Computed values

At the transition-state theory on optB88-vdW//r2SCAN+rVV10 (no better than guessing on published processes) level, the initial uptake of methoxo(methyl)bis(methylcyclopentadienyl)hafnium after the inhibitor (dimethylamino)trimethylsilane (100 Pa; a full layer wherever it stays) on bare W(110) versus amorphous SiO2 with 4.1 OH per nm² (precursor at 10 Pa) (remark: r2SCAN+rVV10 missed its lab check on sticking probabilities; first steps on ideal surfaces, not a film's selectivity; one patch of a glass that a learned potential made; the reference surface relaxed to a lower form; the slab has a lower form; this approach missed its lab check on selectivity; uptake on SiO2 is rough; uptake on W(110) is rough) shows a log10 of the W(110)/SiO2 uptake rate ratio at 150 °C of 24.7 and a log10 of the W(110)/SiO2 uptake rate ratio at 250 °C of 20.1.